We ran HSE06 on Cs3RbAu2P2 (Pm) (remark: doubtful) and found that its mean electron mass is 0.43 electron masses.